DFT results

When Mg$_{4}$Pt$_{3}$H$_{4}$ (space group I4/mmm) is calculated with r2SCAN, the shear modulus is 40 GPa and the Young's modulus is 107 GPa. When YSbO$_{4}$ (space group C2/c) is calculated with r2SCAN, the shear modulus is 82 GPa and the Young's modulus is 210 GPa. We ran r2SCAN on Ba6ZrO8 (space group Fm-3m) and found that its shear modulus is 41 GPa and its Young's modulus is 106 GPa. We ran PBEsol on KYO$_{2}$ (space group R-3m) and found that its shear modulus is 54 GPa and its Young's modulus is 135 GPa. When Au$_{3}$Si$_{4}$P$_{4}$H (space group P6$_{3}$mc) is calculated with r2SCAN, the shear modulus is 30 GPa and the Young's modulus is 77 GPa. We ran r2SCAN on V$_{3}$Zn$_{2}$N (space group P4$_{1}$32) and found that its shear modulus is 136 GPa and its Young's modulus is 336 GPa. When PtGaSe$_{3}$ (space group P-3m1) is calculated with r2SCAN+rVV10, the shear modulus is 24 GPa and the Young's modulus is 59 GPa. We ran r2SCAN+U on Ni13VO16 (space group P4/mmm) and found that its shear modulus is 88 GPa and its Young's modulus is 227 GPa.